First-principles data

Formula	System	Theory	Remark	Result
amorphous In-Ga oxide (In:Ga = 1:5)	O atom (bonded to 1 In and 2 Ga at 1.83 to 2.12 Å) (the higher in coupling of 2 such), defect-free, quenched sample 7	r2SCAN	such values missed their lab check; a learned potential made the glass	quadrupole coupling C_Q of ¹⁷O 5.38 MHz; field-gradient asymmetry η 0.12
a-In–Ga–Zn–O with cation ratio In:Ga:Zn = 5:1:6	O atom (bonded to 2 In and 1 Ga; 3.83 Å from the defect) at an O vacancy holding one H (charge -1; as H on metal; the missing O was bonded to 2 In and 2 Zn; nearest metals Zn at 2.0 Å, In at 2.0 Å, Zn at 2.2 Å, In at 2.4 Å and Zn at 3.1 Å)	r2SCAN	such values missed their lab check; a learned potential made the glass; it may ionize in a larger cell; metals trap two of the electrons, and in HSE06 such forms are almost never as stable as charge +1	quadrupole coupling C_Q of ¹⁷O 4.64 MHz; field-gradient asymmetry η 0.46
amorphous In-Zn-O with In:Zn = 2:1	O atom (bonded to 4 In at 2.14 to 2.25 Å), defect-free, quenched sample 5	HSE06 on r2SCAN geometries	such values missed their lab check; a learned potential made the glass	quadrupole coupling C_Q of ¹⁷O -2.42 MHz
amorphous In-Ga-Zn oxide (In:Ga:Zn = 1:2:1)	O atom (bonded to 2 In and 1 Ga at 2.04 to 2.16 Å), defect-free, quenched sample 8	r2SCAN	such values missed their lab check; a learned potential made the glass	quadrupole coupling C_Q of ¹⁷O 6.15 MHz; field-gradient asymmetry η 0.34